crystal, symmetry, system, functional, remark, result
ordered PbTi0.5Hf0.5O3, "Pmm2, no. 25", "neutral interstitial O, 30-atom cell, from the pure elements", MACE-MPA-0 (machine-learned potential), -, ΔEf 0.98 eV
SiC3, "R3m, no. 160", "neutral C-on-Si antisite, under -0.75% of biaxial strain in the (0001) plane ({111} on the underlying cubic axes), 28-atom cell", hybrid DFT (HSE06), -, calculated widest band gap in the vicinity of the Fermi level 2.558 eV; calculated energy gap between occupied and unoccupied states 2.558 eV
In2MnFeO6, P-6m2, "neutral O vacancy (next to 3 Mn), 30-atom cell, from the pure elements", DFT (PBE), -, ΔEf 3.42 eV
HfZrS3Se, P3m1, "Bi substituting for S (site 3 of 3), 1 in 12", DFT (r2SCAN), -, calculated widest band gap in the vicinity of the Fermi level 0.222 eV; calculated energy gap between occupied and unoccupied states 0.000 eV
Sr-Ca-Sn compound SrCaSn, "Pnma, no. 62", "Y substitutional on Sr, 12.5% Y", DFT (PBEsol), -, "length of lattice vector a 8.114 angstrom; b 5.107 angstrom; cell length c 9.567 angstrom; doped-site bond distance d_avg, averaged over the 11 nearest neighbours 3.640 angstrom; change in cell volume per atom -2.242 %"
WTi5C6, C2/m, "(100) surface, 19.2 Å film", DFT (PBE), doubtful: it includes the strain energy of another functional's geometry, surface energy per unit area 1.65 J/m2
ordered CdS0.4Se0.4Te0.2, "I-4m2, no. 119", -, DFT (PBE), -, calculated smallest direct gap 0.682 eV
CoPAs2Cl2, "C2, no. 5", "two-dimensional structure, 1 layer", DFT (LDA), -, maximum spin magnetic moment on a single atom 1.436 μB
ordered Hf0.75Ti0.25S2, "P2/m, no. 10", "neutral vacant Hf site (site 3 of 3), 24-atom cell", PBE+D3(BJ), "doubtful: the moment doesn't fit the electron count, so bands are partly filled on this k-mesh", total spin moment per cell 1.259 μB; maximum spin magnetic moment on a single atom 0.140 μB
α-titanium nitride iodide, -, "two-dimensional structure, 2 layers", PBE+D3(BJ), "doubtful: the k-mesh, or the interpolation on it, may be too coarse", electron work function 5.29 eV
silver orthothiophosphate, "Pmn21, no. 31", -, LAK, doubtful: it includes the strain energy of another functional's geometry, heat of formation -0.36 eV/atom
Mg2CdZnO4, R3m, "(11-20) surface, 4.7 Å film", PBE+D3(BJ), -, ionization potential (IP) 5.02 eV